crystal & symmetry & system & theory & result \\
\hline
NaHO & P4/nmm & - & r2SCAN+D3(BJ) & optical transition energy (median) 11.91 eV \\
SnHf$_{2}$S$_{4}$Se$_{2}$ & P3m1 & biaxially strained by +1.5% in the (0001) plane & r2SCAN+D3(BJ) & optical transition energy (median) 5.086 eV; strain energy 5.116 meV/atom; average in-plane stress (tensile positive) 2.348 GPa \\
Zn$_{2}$Cs$_{2}$AsP & P$\bar{6}$m2 & - & LDA & optical transition energy (median) 2.848 eV \\
Rb2Na2Ag2SbP & Pm & - & PBEsol & optical transition energy (median) 2.835 eV \\
Hg$_{8}$S$_{6}$TeSe & Pm & - & TASK & optical transition energy (median) 4.031 eV \\
In$_{2}$Te$_{3}$ & I4$_{1}$md & - & r2SCAN & optical transition energy (median) 4.414 eV \\
Ba2SH2 & I4/mmm & - & TASK & optical transition energy (median) 7.907 eV \\
AgSbO$_{2}$ & Pma2 & - & HSE06+D3(BJ) & optical transition energy (median) 6.033 eV \\
Pb$_{3}$GeS$_{2}$Se$_{2}$ & Cmmm & - & r2SCAN & optical transition energy (median) 2.743 eV \\
cinnabar CdTe & P3$_{1}$21 & [11$\bar{2}$0]–[0001] shear strain: +1.2% & r2SCAN & optical transition energy (median) 3.680 eV; strain energy 0.270 meV/atom; shearing stress 0.232 GPa \\
calcite-type AlBO$_{3}$ & - & - & PBEsol & optical transition energy (median) 13.20 eV \\
TiSeS$_{4}$ & P2/m & biaxially strained by -2.4% in the (100) plane & LDA & optical transition energy (median) 1.915 eV \\